DFT-HSE06 run on 4H-SiC (space group P6_3mc), complex formed by a F interstitial defect and a Mg atom occupying a Si lattice site, charge-state-specific ground-state geometry (remark: not checked against measurements) finished: ΔE^f (q = -1, EF = Ev, hydrostatic, ΔV/V0 = -1.5%) = 351 meV, ΔE^f (q = -1, EF = Ev, hydrostatic, ΔV/V0 = +1.5%) = -346 meV, strain-induced shift in formation energy under +2% in-plane biaxial strain on (001), q = -1, EF = E_VBM = -750 meV, strain-induced shift in formation energy for the lowest-energy defect orientation, uniaxial stress along [100], -1% strain, q = -1, EF = E_VBM = 55 meV, strain-induced shift in formation energy for the lowest-energy defect orientation, uniaxial stress along [100], +1% strain, q = -1, EF = E_VBM = -172 meV